Calculated properties

DFT-PBEsol run on wurtzite-type GaN with strontium substituted on 12.5% and titanium on 12.5% of the cation sites, 0 GPa, Ga36Sr6Ti6N48 quasirandom supercell, single configuration (remark: not checked against measurements) finished: static permittivity perpendicular to c (at fixed strain) = 12.73, static permittivity along c (at fixed strain) = 14.41
DFT (LDA) run on wurtzite Al0.75Sc0.25N doped with 8.33% Y on the cation sites, (0001) film, in-plane biaxial strain +3%, a single quasi-random Al32Sc12Y4N48 configuration (remark: not checked against measurements) finished: static permittivity perpendicular to c (at fixed strain) = 10.55, static permittivity along c (at fixed strain) = 17.27
DFT (LDA) run on wurtzite-type AlN with boron substituted on 8.33% and lutetium on 8.33% of the cation sites, 0 GPa, Al40B4Lu4N48 quasirandom supercell, single configuration finished: static permittivity perpendicular to c (at fixed strain) = 9.17, static permittivity along c (at fixed strain) = 10.79
r2SCAN+rVV10 run on wurtzite-type ZnO with sodium substituted on 25% and gallium on 25% of the cation sites, 0 GPa, Zn24Na12Ga12O48 quasirandom supercell, single configuration (remark: not checked against measurements; the gap is narrow, which makes responses unsure) finished: static permittivity perpendicular to c (at fixed strain) = 8.92, static permittivity along c (at fixed strain) = 9.18
DFT-r2SCAN run on Al0.67Sc0.33N (wurtzite), Hf content 12.5% of cation sites, compensating cation vacancies 4.17% of cation sites, 0 GPa, Al24Sc16Hf6N48 quasirandom supercell, single configuration finished: static permittivity perpendicular to c (at fixed strain) = 10.20, static permittivity along c (at fixed strain) = 18.99
r2SCAN+rVV10 run on wurtzite-type AlN with zinc substituted on 8.33% and titanium on 8.33% of the cation sites, (0001) film, in-plane biaxial strain -1%, a single quasi-random Al40Zn4Ti4N48 configuration (remark: not checked against measurements) finished: static permittivity perpendicular to c (at fixed strain) = 8.59, static permittivity along c (at fixed strain) = 11.06
r2SCAN+rVV10 run on wurtzite AlN doped with 45.8% Sc on the cation sites, 0 GPa, Al26Sc22N48 quasirandom supercell, single configuration finished: static permittivity perpendicular to c (at fixed strain) = 9.98, static permittivity along c (at fixed strain) = 15.56
DFT-HSE06 run on wurtzite GaN doped with 41.7% La on the cation sites, 0 GPa, Ga28La20N48 quasirandom supercell, single configuration (remark: not checked against measurements) finished: static permittivity perpendicular to c (at fixed strain) = 19.77, static permittivity along c (at fixed strain) = 20.74
DFT-HSE06 run on wurtzite Ga0.75Sc0.25N with La on 16.7% of the cation sites, stress-free, one quasi-random Ga28Sc12La8N48 cell (remark: not checked against measurements) finished: static permittivity perpendicular to c (at fixed strain) = 13.05, static permittivity along c (at fixed strain) = 16.33
DFT-PBEsol run on Al0.67Sc0.33N (wurtzite), Ti content 6.25% of cation sites, compensating cation vacancies 2.08% of cation sites, 0 GPa, Al28Sc16Ti3N48 quasirandom supercell, single configuration finished: static permittivity perpendicular to c (at fixed strain) = 10.77, static permittivity along c (at fixed strain) = 19.40
DFT (LDA) run on AlN (wurtzite), Si content 6.25% of cation sites, compensating cation vacancies 2.08% of cation sites, (0001) film, in-plane biaxial strain -2%, a single quasi-random Al44Si3N48 configuration (remark: not checked against measurements) finished: static permittivity perpendicular to c (at fixed strain) = 7.99, static permittivity along c (at fixed strain) = 9.36
DFT-r2SCAN run on wurtzite GaN doped with 33.3% La on the cation sites, (0001) film, in-plane biaxial strain +1%, a single quasi-random Ga32La16N48 configuration (remark: not checked against measurements) finished: static permittivity perpendicular to c (at fixed strain) = 17.26, static permittivity along c (at fixed strain) = 21.65
r2SCAN+rVV10 run on wurtzite ZnO, (0001) film at -2% biaxial strain (remark: not checked against measurements) finished: static permittivity perpendicular to c (at fixed strain) = 8.47, static permittivity along c (at fixed strain) = 9.11
DFT-HSE06 run on w-ZnO:Mg with Mg at 25% of cation sites, located in every other (0001) cation plane, fully relaxed Zn36Mg12O48 supercell (remark: not checked against measurements) finished: static permittivity perpendicular to c (at fixed strain) = 7.36, static permittivity along c (at fixed strain) = 8.20
DFT (LDA) run on wurtzite Al0.67Sc0.33N with As on 2.08% of the anion sites, stress-free, one quasi-random Al32Sc16N47As cell finished: static permittivity perpendicular to c (at fixed strain) = 10.16, static permittivity along c (at fixed strain) = 14.26
DFT (LDA) run on wurtzite-type GaN with zinc substituted on 16.7% and titanium on 16.7% of the cation sites, (0001) film, in-plane biaxial strain +2%, a single quasi-random Ga32Zn8Ti8N48 configuration (remark: not checked against measurements) finished: static permittivity perpendicular to c (at fixed strain) = 12.36, static permittivity along c (at fixed strain) = 14.59
r2SCAN+rVV10 run on wurtzite GaN doped with 8.33% In on the cation sites, (0001) film, in-plane biaxial strain -2%, a single quasi-random Ga44In4N48 configuration (remark: not checked against measurements) finished: static permittivity perpendicular to c (at fixed strain) = 9.31, static permittivity along c (at fixed strain) = 10.61
DFT-r2SCAN run on Al0.75Sc0.25N (wurtzite), Zr content 6.25% of cation sites, compensating cation vacancies 2.08% of cation sites, (0001) film, in-plane biaxial strain +1%, a single quasi-random Al32Sc12Zr3N48 configuration (remark: not checked against measurements) finished: static permittivity perpendicular to c (at fixed strain) = 9.83, static permittivity along c (at fixed strain) = 15.83
r2SCAN+rVV10 run on Zn0.67Mg0.33O (wurtzite), Zr content 4.17% of cation sites, compensating cation vacancies 4.17% of cation sites, 0 GPa, Zn28Mg16Zr2O48 quasirandom supercell, single configuration (remark: not checked against measurements) finished: static permittivity perpendicular to c (at fixed strain) = 7.29, static permittivity along c (at fixed strain) = 11.37
r2SCAN+rVV10 run on wurtzite Al0.67Sc0.33N doped with 2.08% In on the cation sites, 0 GPa, Al31Sc16InN48 quasirandom supercell, single configuration finished: static permittivity perpendicular to c (at fixed strain) = 9.49, static permittivity along c (at fixed strain) = 12.93
DFT-HSE06 run on wurtzite AlN with Y on 4.17% of the cation sites, stress-free, one quasi-random Al46Y2N48 cell finished: static permittivity perpendicular to c (at fixed strain) = 8.06, static permittivity along c (at fixed strain) = 9.62
DFT-HSE06 run on wurtzite Al0.83Sc0.17N with Lu on 12.5% of the cation sites, stress-free, one quasi-random Al34Sc8Lu6N48 cell finished: static permittivity perpendicular to c (at fixed strain) = 9.05, static permittivity along c (at fixed strain) = 12.26
DFT (LDA) run on wurtzite-type GaN with beryllium substituted on 8.33% and germanium on 8.33% of the cation sites, 0 GPa, Ga40Be4Ge4N48 quasirandom supercell, single configuration (remark: not checked against measurements) finished: static permittivity perpendicular to c (at fixed strain) = 9.91, static permittivity along c (at fixed strain) = 11.09
DFT-r2SCAN run on wurtzite GaN with Mg on 4.17% of the cation sites and Nb on 2.08% of the cation sites, stress-free, one quasi-random Ga45Mg2NbN48 cell (remark: not checked against measurements) finished: static permittivity perpendicular to c (at fixed strain) = 9.89, static permittivity along c (at fixed strain) = 11.13